Computed values

When La2O3 (space group Pbcn, no. 60) is calculated with PBE+D3(BJ) (remark: doubtful: it includes the strain energy of another functional's geometry), the E − E(Ia-3) is 50.35 meV/atom. We ran PBEsol+D3 on rh-In2O3 (remark: doubtful: it includes the strain energy of another functional's geometry) and found that its E − E(Ia-3) is 19.91 meV/atom.